SrFe2O4 in Pnma was studied in r2SCAN+U, where its maximum local moment m_max equals 4.00 μB, its saturation magnetization equals 0.00 T and its energy advantage of parallel spin alignment over the best alternative arrangement equals -82 meV per magnetic atom.
Ca3ScGe4 in Pmm2, orthorhombic was studied in r2SCAN (remark: the magnetic order is undecided), where its maximum local moment m_max equals 0.20 μB, its saturation magnetization equals 0.00 T, its magnitude of the spin polarisation P at the Fermi energy equals 0.00 % and its energy advantage of parallel spin alignment over the best alternative arrangement equals -14 meV per magnetic atom.
Within r2SCAN, CoNi5Si2 in P4/mmm, tetragonal is found to have a maximum local moment m_max of 1.14 μB, a saturation magnetization of 0.00 T, a magnitude of the spin polarisation P at the Fermi energy of 0.00 % and an energy advantage of parallel spin alignment over the best alternative arrangement of -11 meV per magnetic atom.
Within r2SCAN+U, Bi2FeTa3O12 in Pc is found to have a maximum local moment m_max of 3.97 μB, a saturation magnetization of 0.00 T and an energy advantage of parallel spin alignment over the best alternative arrangement of -6 meV per magnetic atom.